DFT results

Crystal & Space group & Theory & Result \\
\hline
LuAg(SO4)2 & P2_1/m, #11 & DFT (r2SCAN) & Ag 4d PDOS per atom integrated over occupied states 9.9; occupied Ag 4d band centre relative to the VBM -1.06 eV; Lu 5d PDOS per atom integrated over occupied states 1.2; occupied Lu 5d band centre relative to the VBM -5.59 eV; Lu 4f PDOS per atom integrated over occupied states 14; occupied Lu 4f band centre relative to the VBM -3.45 eV \\
SrMg3Rh & P2_1/m, #11 & DFT (r2SCAN) & Rh 4d PDOS per atom integrated over occupied states 9.1; rhodium 4d band centre (filled states only, Fermi level at zero) -1.87 eV \\
MgZr5 & P4/mmm & DFT (r2SCAN) & Zr 4d PDOS per atom integrated over occupied states 3.2; zirconium 4d band centre (filled states only, Fermi level at zero) -1.40 eV \\
MgCo4B4 & Cmme, #67 & DFT (r2SCAN) & Co 3d PDOS per atom integrated over occupied states 7.9; cobalt 3d band centre (filled states only, Fermi level at zero) -2.54 eV; B 2p PDOS per atom integrated over occupied states 2.7; boron 2p band centre (filled states only, Fermi level at zero) -4.81 eV \\
CaPdGe3 & P2/m & DFT (r2SCAN) & Pd 4d PDOS per atom integrated over occupied states 9.3; palladium 4d band centre (filled states only, Fermi level at zero) -3.89 eV; Ge 4s PDOS per atom integrated over occupied states 1.5; germanium 4s band centre (filled states only, Fermi level at zero) -8.70 eV; Ge 4p PDOS per atom integrated over occupied states 2.9; germanium 4p band centre (filled states only, Fermi level at zero) -3.23 eV \\
Ag2InAlSe4 & I-4, #82 & r2SCAN+rVV10 & Se 4p PDOS per atom integrated over occupied states 4.7; occupied Se 4p band centre relative to the VBM -2.79 eV \\
Fe2Pd8Pt & C2/m, #12 & DFT (r2SCAN) & Fe 3d PDOS per atom integrated over occupied states 6.3; iron 3d band centre (filled states only, Fermi level at zero) -3.98 eV; Pd 4d PDOS per atom integrated over occupied states 9.3; palladium 4d band centre (filled states only, Fermi level at zero) -2.85 eV; Pt 5d PDOS per atom integrated over occupied states 9.0; platinum 5d band centre (filled states only, Fermi level at zero) -2.77 eV \\
zirconyl sulfate & C2/c, #15 & DFT (r2SCAN) & Zr 4d PDOS per atom integrated over occupied states 1.8; occupied Zr 4d band centre relative to the VBM -3.00 eV; S 3p PDOS per atom integrated over occupied states 1.2; occupied S 3p band centre relative to the VBM -6.70 eV; O 2p PDOS per atom integrated over occupied states 4.9; occupied O 2p band centre relative to the VBM -2.81 eV \\
MnPd7Te2 & I4/mmm, #139 & DFT (r2SCAN) & Te 5p PDOS per atom integrated over occupied states 4.0; tellurium 5p band centre (filled states only, Fermi level at zero) -4.80 eV \\
ScNb5Ru6 & P2/m & DFT (r2SCAN) & Sc 3d PDOS per atom integrated over occupied states 1.8; scandium 3d band centre (filled states only, Fermi level at zero) -2.84 eV; Nb 4d PDOS per atom integrated over occupied states 4.0; niobium 4d band centre (filled states only, Fermi level at zero) -3.13 eV; Ru 4d PDOS per atom integrated over occupied states 7.3; ruthenium 4d band centre (filled states only, Fermi level at zero) -3.08 eV \\
Ta9W & P21/m & DFT (r2SCAN) & Ta 5d PDOS per atom integrated over occupied states 4.0; tantalum 5d band centre (filled states only, Fermi level at zero) -1.79 eV; W 5d PDOS per atom integrated over occupied states 5.0; tungsten 5d band centre (filled states only, Fermi level at zero) -1.99 eV \\
FeV(PO4)2 & P1 & r2SCAN+U & Fe 3d PDOS per atom integrated over occupied states 5.6; occupied Fe 3d band centre relative to the VBM -7.11 eV; V 3d PDOS per atom integrated over occupied states 3.0; occupied V 3d band centre relative to the VBM -2.91 eV; P 3p PDOS per atom integrated over occupied states 1.0; occupied P 3p band centre relative to the VBM -6.81 eV \\